crystal  case  functional  remark  Ea,des of the gaseous product at 250 °C (Arrhenius) [eV]  lg(k_des/s⁻¹) for gaseous product desorption, T = 250 °C
amorphous SiO2 with 4.1×10¹⁴ OH/cm²  reaction O-H* + Ru(EtCp)(NC4H4) → O-Ru(EtCp)* + pyrrole (Ru(EtCp)(NC4H4) = (ethylcyclopentadienyl)(pyrrolyl)ruthenium) at a full inhibitor layer of (dimethylamino)trimethylsilane (bound by SiMe3(NMe2) + H* → SiC3H9* + C2H7N; 2.8 per nm²), less one molecule per cell,, 1.45 nm² surface unit cell, gas-phase pressure of 10 Pa  transition-state theory on HSE06-D3(BJ)//r2SCAN+rVV10  not checked against measurements; one patch of a glass that a learned potential made; the slab has a lower form; with estimated vibrations  1.01  8.0